Calculated properties

Calculations on the H2 adsorbate on the Rh(211) slab with a pre-existing adlayer of 2.2 Cp rings/nm² (A = 1.78 nm²) with RPBE//rev-vdW-DF2 (remark: the same calculation in rev-vdW-DF2 missed its lab check on clean surfaces; the layer rearranges into a higher form than its reference, and a lower one may exist; it may split as it lands; the clean surface's cell may differ in width) yield a shift in adsorption energy vs. the clean surface (positive if weaker) of 0.38 eV. Calculations on the reaction Al(iPr-amd)Cl* → Al(iPr-amd)* + Cl* on Al-terminated θ-CuAl2(001) (iPr-amd: N,N'-diisopropylacetamidinate) with rev-vdW-DF2 (remark: this method puts whole depositions too far uphill) yield a ΔrE for separately adsorbed species of 0.38 eV. With r2SCAN+rVV10, we obtain for an Al atom (bonded to C, and to O of the surface) of intact adsorbed AlMe on low-cristobalite SiO2 (101) facet terminated by single silanols at 4.9/nm² (θ = 0.61 nm⁻²) a d_Al-C of 2.00 Å, an adsorbate–surface Al–O bond length of 2.23 Å and a height above the topmost non-hydrogen atom of the adsorbate-free surface of 1.0 Å. With rev-vdW-DF2//PBE0-D3(BJ), we obtain for the gas-phase reaction Al(CH3)BrCl → AlBrCl + CH3 (remark: not checked against measurements) a ΔH_rxn at 298 K of 326.0 kJ/mol. With r2SCAN molecular dynamics, we obtain for one impact of a neutral 5 eV Cl atom on monoclinic-phase HfO2(-111) without adsorbates (incident along the normal, aimed at a point 0.1 Å from the highest Hf atom, on a line that passes 1.69 Å from O at the top and 0.10 Å from Hf 0.9 Å below the top, slab at 0 K, depths below the host's highest atom, negative above it) (remark: one trajectory, not a mean) a projectile depth at 1.3 fs of -3.53 Å, a projectile depth at 13.2 fs of -2.90 Å, a projectile depth at 24.9 fs of -2.27 Å, a projectile depth at 36.2 fs of -1.64 Å, a projectile depth at 51 fs of -0.97 Å and a projectile depth at 53.2 fs of -0.94 Å. With harmonic transition-state theory on RPBE//rev-vdW-DF2, we obtain for the reaction CH2CH* → C2H2* + H* on Si-terminated MnP-type RhSi(011) (axes b < a < c) a log₁₀ of the forward rate constant kf (s⁻¹) at 200 °C of -2.4, a log₁₀ of the forward rate constant kf (s⁻¹) at 300 °C of 0.1, a log₁₀ of the forward rate constant kf (s⁻¹) at 400 °C of 1.8 and a log10 of the reverse rate coefficient in s⁻¹ per surface site at 300 °C, for unit coverages of the reacting species of 3.1. Calculations on the reaction Sn(hfac)2* + 2 F* → Sn vacancy + SnF2(hfac)2(g) at a top Sn atom (originally bonded to 6 F) on (001)-oriented SnF4 surface (cell area 1.65 nm²) with r2SCAN+rVV10 (remark: not checked against measurements) yield an etch product desorption energy of 3.46 eV. With rev-vdW-DF2//r2SCAN+rVV10, we obtain for tricarbonyl(1,3-cyclohexadiene)ruthenium adsorbed on bare monoclinic WO3(001) (coverage 0.92 per nm², intact) (remark: not checked against measurements) an E_slab+ads − E_slab − E_ads,free of -0.71 eV. With HSE06 on r2SCAN geometries, we obtain for an O atom (neighbours Ga at 1.81 Å (which has 4 O), Ga at 1.85 Å (4 O), Ga at 2.01 Å (4 O); 2.73 Å from the defect) at an O vacancy (charge +1; the missing O was bonded to 3 Ga; nearest metals Ga at 1.7 Å, Ga at 1.9 Å, Ga at 2.5 Å, Ga at 3.0 Å and Ga at 3.5 Å) in amorphous Ga2O3 (remark: not checked against measurements; a learned potential made the glass; this form is never the stable one in HSE06) an A_iso(¹⁷O) of -37.9 MHz, a ¹⁷O hyperfine tensor eigenvalue closest to zero of -27.2 MHz, a principal ¹⁷O HFCC (middle in magnitude) of -27.3 MHz and a ¹⁷O hyperfine principal value (largest in magnitude) of -59.2 MHz. Calculations on an isolated slab with 8 metal-atom layers built from bulk ferroelectric Pca21 Hf0.5Zr0.5O2 in the (101) orientation (polarization along c, alternating Hf and Zr planes, 2 O per 37 Å² cell on each surface replaced by 2 F each) with r2SCAN on r2SCAN+rVV10 geometries (remark: not checked against measurements; it may have no barrier to the lower form; only metastable) yield a vacuum level difference between the polar faces (positive minus negative) of -1.82 eV. Calculations on C at the Σ = 9 (114)[1-10] symmetric tilt grain boundary in bcc W (interstitial segregant, 1.17 atoms/nm² of boundary) with r2SCAN + Landauer transport (remark: this method missed its lab check on pure metals' clean boundaries; may not be converged) yield a ΔRA relative to the clean boundary of 0 fΩ m², an areal resistance of 1.32 fΩ m², an average electron reflection coefficient of 53.4 % and a conductance per area from the Landauer formula of 0.4048 ×10¹⁵ S/m². With HSE06 at r2SCAN's lattice, we obtain for a complex of a carbon-for-oxygen substitution and a hydrogen interstitial in c-indium(III) oxide (charge +1, C1 symmetry, local vibrational mode: the 3rd highest of 6, a bend or wag of H across its bond to C) a harmonic vibrational wavenumber of 937 cm-1. Calculations on gaseous Sc(vinyl)Cl2 (name: dichloro(vinyl)scandium) with ωB97M-V//ωB97X-D3(BJ) yield a C 2p AO contribution to the ionized MO (vertical ionization) of 61 %, a Sc 3d AO contribution to the ionized MO (vertical ionization) of 12 %, a H 1s AO contribution to the ionized MO (vertical ionization) of 10 %, a C 2s AO contribution to the ionized MO (vertical ionization) of 7 %, a Cl 3p AO contribution to the ionized MO (vertical ionization) of 4 % and a portion of the vertically ionised orbital falling outside the shells occupied in the free atoms of 5 %. Calculations on the reaction Ta((CH3)3CN)(N(CH3)2)(NH2)* + H* → Ta((CH3)3CN)(NH2)* + HN(CH3)2* on N-terminated ε-TaN(10-11) with RPBE//rev-vdW-DF2 (remark: this method puts whole depositions too far uphill) yield a ΔrE for separately adsorbed species of 0.58 eV. With DFT (PBEsol), we obtain for Ti-site Al at the (011) twin boundary in the C54 phase of TiSi2 (1.13 nm² of boundary area per solute atom, cell axes in order of increasing length a, b, c) (remark: not checked against measurements; the fracture surfaces are metastable) a ΔW_sep per solute atom (Rice-Wang), as-cleaved solute site, negative for embrittlement of -1.93 eV. With ωB97M-V//ωB97X-D3(BJ), we obtain for the gas-phase dissociative ionization e⁻ + Co(CO)2(NO)(CNMe) → Co(CO)(NO)(CNMe)⁺ + CO + 2 e⁻ (CNMe: methyl isocyanide) (remark: not checked against measurements; far from the other functionals; spin-contaminated) an Eth (thermochemical, 0 K) of 7.53 eV.